1. CoNiSi [F-43m]: GGA-PBE net magnetic moment μ 0.55 μ_B/atom
2. Mn2Se4Zn [Fd-3m]: GGA-PBE net magnetic moment μ 1.13 μ_B/atom
3. CoCs3K3O4 [P6_3mc]: r2SCAN meta-GGA net magnetic moment μ 0.00 μ_B/atom
4. CsNiZrF7 [Cmcm]: PBE+U net magnetic moment μ 0.20 μ_B/atom